Computed values

NiCuSn2 (P-3m1), Pb substituting for Sn, 1 in 18 by DFT-LDA (remark: doubtful: it includes the strain energy of another functional's geometry) -> energy of substitution 0.46 eV
half-Heusler TaCoSn (F-43m), Pb substituting for Sn, 1 in 8 by DFT-LDA -> energy of substitution 1.16 eV
GaAl3P2Sb2 (Amm2), indium at the gallium position, 1 in 4 by GGA-PBEsol -> energy of substitution 0.23 eV
WMo3Se5Te3 (Pm), bismuth at the tellurium position (site 2 of 3), 1 in 6 by HSE06+D3(BJ) -> energy of substitution 1.52 eV
scheelite-type CaWO4, gold at the tungsten position, 1 in 8 by r²SCAN -> energy of substitution 14.18 eV
Pb2Cd2S3Se (R-3m), antimony at the selenium position, 1 in 4 by r²SCAN -> energy of substitution 2.34 eV
CdGePAs (Cc), silicon at the phosphorus position, 1 in 8 by r2SCAN+D3(BJ)-ATM -> energy of substitution 1.53 eV
GeSb4Se4 (P-3m1), As substituting for Ge, 1 in 4 by SCAN+rVV10 (remark: doubtful) -> energy of substitution 1.01 eV
Cu2HgI4 (P-42m), bromine at the iodine position, 1 in 16 by optB88-vdW (remark: doubtful: it includes the strain energy of another functional's geometry) -> energy of substitution -0.13 eV
MgSn7O8 (I4mm), aluminum at the tin position (site 4 of 7), 1 in 14 by HSE06+D3(BJ) (remark: doubtful) -> energy of substitution -1.18 eV
rock-salt MgSe, beryllium at the magnesium position, 1 in 27 by r2SCAN+SOC -> energy of substitution 2.28 eV
Sc5GaN6 (C2/m), lead at the scandium position (site 2 of 3), 1 in 15 by PET-OMat-S (machine-learned potential) -> energy of substitution 7.05 eV
Ti6GaSi (P-6m2), As substituting for Si, 1 in 6 by GAM -> energy of substitution 1.05 eV
Ca3PdGa3Ge2 (P31m), aluminum at the germanium position, 1 in 6 by r²SCAN -> energy of substitution 1.14 eV
Ga5P2As2Sb (C2), silicon at the gallium position (next to 2 As and 2 P), 1 in 15 by GGA-PBEsol -> energy of substitution 1.38 eV
orthorhombic YInO3, mercury at the indium position, 1 in 8 by GGA-PBEsol -> energy of substitution 4.49 eV
Pd5S2 (P-1), copper at the palladium position (10-fold site), 1 in 20 by r²SCAN -> energy of substitution 0.14 eV
Nb2CN (Cmc21), As substituting for N, 1 in 8 by r²SCAN -> energy of substitution 3.88 eV
β-GaSe (P6_3/mmc), cobalt at the selenium position, 1 in 16 by r2SCAN+rVV10 (remark: doubtful: it includes the strain energy of another functional's geometry) -> energy of substitution 4.26 eV
AuAl (Cmcm), indium at the aluminum position, 1 in 12 by TM (remark: doubtful: it includes the strain energy of another functional's geometry) -> energy of substitution 0.40 eV
CrVO4-type InPO4 (Cmcm), Tl substituting for In, 1 in 6 by optB86b-vdW (remark: doubtful: it includes the strain energy of another functional's geometry) -> energy of substitution 2.63 eV
ScHfRuNi (F-43m), manganese at the ruthenium position, 1 in 8 by MACE-MPA-0 (machine-learned potential) -> energy of substitution 1.31 eV
Ti2RuZn (P4/mmm), aluminum at the zinc position, 1 in 8 by DFT-LDA (remark: doubtful: it includes the strain energy of another functional's geometry) -> energy of substitution -0.27 eV
Co3PtAl4 (P4/mmm), Si substituting for Al, 1 in 16 by GGA-PBEsol -> energy of substitution 0.23 eV
Cu2GaAlSe4 (I-42m), zinc at the aluminum position, 1 in 5 by optB86b-vdW (remark: doubtful: it includes the strain energy of another functional's geometry) -> energy of substitution 0.77 eV
Ti6Co5Cu (Immm), platinum at the cobalt position (site 2 of 3), 1 in 10 by vdW-DF2 (remark: doubtful: it includes the strain energy of another functional's geometry) -> energy of substitution -0.57 eV
Mo2Ga2C (P63/mmc), Si substituting for Mo, 1 in 16 by HSE (remark: doubtful) -> energy of substitution 2.96 eV
Ti10Al3Sb3 (P-62m), arsenic at the antimony position, 1 in 6 by r²SCAN -> energy of substitution -1.03 eV
Hf2ZrSnSe8 (P3m1), sulfur at the selenium position (site 2 of 8), 1 in 24 by r2SCAN+D3(BJ) -> energy of substitution -0.45 eV
monoclinic ZnAs2, antimony at the zinc position (site 2 of 2), 1 in 8 by PET-MAD-S 1.6+D3(BJ) (machine-learned potential) -> energy of substitution 2.34 eV
MoAl5 (R-3c), Si substituting for Al (next to 9 Al and 3 Mo), 1 in 40 by GAM -> energy of substitution -0.17 eV
zircon-type YVO4, tantalum at the yttrium position, 1 in 6 by GGA-PBEsol -> energy of substitution 4.71 eV